Simulation summary

compound & space group & system & lab value & functional & remark & result \\
\hline
Mg3HgTe4 & P-43m & - & - & rMGGAC & - & theoretical largest eigenvalue gap in the neighborhood of the Fermi level 2.278 eV; theoretical gap between the highest occupied and lowest unoccupied levels 2.278 eV \\
Mg1 S4 Se1 Zn4 & Imm2 & - & - & r2SCAN meta-GGA & - & theoretical largest eigenvalue gap in the neighborhood of the Fermi level 2.569 eV; theoretical gap between the highest occupied and lowest unoccupied levels 2.569 eV \\
Au1 La1 S1 Sr1 Te2 & Cmcm & K incorporated on the Sr sublattice, sublattice concentration 1/6 & - & r²SCAN+D3(BJ)-ATM & doubtful: the cells may differ in a second way, such as a distortion that only some of them made, so their differences needn't come from the stated change & theoretical largest eigenvalue gap in the neighborhood of the Fermi level 1.197 eV; theoretical gap between the highest occupied and lowest unoccupied levels 0.000 eV \\
RbLiAg2Br4 & I222 & - & - & MS0 & - & theoretical largest eigenvalue gap in the neighborhood of the Fermi level 1.886 eV; theoretical gap between the highest occupied and lowest unoccupied levels 1.886 eV \\
Ag2 Hg1 S2 Se2 Sn1 & C2 & Te incorporated on the Se sublattice, sublattice concentration 1/8 & - & HSE06 hybrid DFT & - & theoretical largest eigenvalue gap in the neighborhood of the Fermi level 0.607 eV; theoretical gap between the highest occupied and lowest unoccupied levels 0.607 eV \\
andalusite (Al$_2$SiO$_5$) & - & Ga incorporated on the Si sublattice, sublattice concentration 1/4 & undoped Al2SiO5 (andalusite, Pnnm): band gap = 9.2 eV (300 K, normal-incidence specular reflectance) & HSE06 hybrid DFT & - & theoretical largest eigenvalue gap in the neighborhood of the Fermi level 3.979 eV; theoretical gap between the highest occupied and lowest unoccupied levels 2.555 eV; total magnetization of the cell 1 μB; largest single-site spin moment (m$_{max}$) 0.597 μB \\
Cr1 Mg5 O18 Si6 & P-1 & intermediate pair & - & GGA-PBEsol & doubtful & theoretical largest eigenvalue gap in the neighborhood of the Fermi level 1.734 eV \\
wurtzite-kesterite Cu$_2$ZnSiS$_4$ & - & Cd incorporated on the Cu sublattice (site 2 of 2), sublattice concentration 1/8 & undoped Cu2ZnSiS4 (β): optical gap = 3.2 eV (powder, approximate, absorption edge of α/β mixture, diffuse reflectance) & HSE06 hybrid DFT & - & theoretical largest eigenvalue gap in the neighborhood of the Fermi level 2.658 eV; theoretical gap between the highest occupied and lowest unoccupied levels 0.000 eV \\